Simulation summary

| formula | symmetry | system | functional | theoretical band-gap energy [eV] | experiment |
|---|---|---|---|---|---|
| tetragonal AuB | P4/nmm, No. 129 | on the lattice of IrB | HSEsol | 0.00 | - |
| FeB-type zirconium monogermanide | - | - | HSE06 | 0.00 | band gap = 0 eV (metallic, no gap) |
| 1:2 ordered perovskite barium calcium tantalate | - | - | OFR2 | 3.37 | - |
| cubic PdRuZn2 | Fm-3m, No. 225 | - | PBEsol | 0.00 | - |
| orthorhombic C2Hf3N2Ta | Cmmm, No. 65 | on the lattice of Hf3ZrC2N2 | HISS+SOC | 0.00 | - |
| rhombohedral InSSeY | R3m, No. 160 | - | WC | 0.55 | - |
| trigonal GeSi7 | P3m1, No. 156 | -1.5% biaxial strain in the (10-10) plane | TASK | 0.55 | - |
| NaLi2Se8S | Imm2 | - | r2SCAN+D3(BJ)-ATM | 0.00 | - |
| monoclinic niobium pentoxide | C2/m, No. 12 | -0.8% uniaxial strain along [100] | r2SCAN | 3.03 | unstrained Nb2O5 (phase not stated): band gap = 3.48 eV |
| tetragonal Mo5Ti3 | P-4m2, No. 115 | - | HSE06 | 0.00 | - |
| FH4N-III | - | - | GW (G0W0 from PBEsol) | 9.96 | - |
| trigonal MgTe3Zn2 | P31m, No. 157 | - | MN12-SX | 2.21 | - |
| trigonal MoN2V | P-3m1, No. 164 | - | HSE06 | 0.00 | - |
| tetragonal Cu4MgP2 | P42/mnm, No. 136 | -0.8% biaxial strain in the (001) plane | PBEsol | 0.00 | - |
| SiSe2 | I-42d | - | QSGW | 4.08 | SiSe2 (phase not stated): band gap = 2.4 eV |
| RhGaS | Pmn21 | +2% uniaxial strain along [010], other dimensions held | AM05 | 0.20 | - |
| Co3Al2Si | P4/mmm | - | LDA+SOC | 0.00 | - |
| rhombohedral FeNaO3 | R-3, No. 148 | - | r2SCANh | 2.42 | - |
| orthorhombic AgO2 | Immm, No. 71 | on the lattice of LiO2 | HSE06 | 0.00 | - |
| triclinic In6S2SeTe3 | P1, No. 1 | - | HSE06+D3(BJ) | 1.41 | - |
| monoclinic Al5AsBi2P2 | C2, No. 5 | - | PBEsol | 0.92 | - |
| tetragonal Hg4MgSe4Te | I-4m2, No. 119 | +3.6% biaxial strain in the (001) plane, other dimensions held | HISS+SOC | 0.28 | - |
| ZrTa2PdZn2 | I4mm | - | vdW-DF2 | 0.00 | - |
| tetragonal InN4ScY2 | P4mm, No. 99 | +1% biaxial strain in the (001) plane | LDA | 0.39 | - |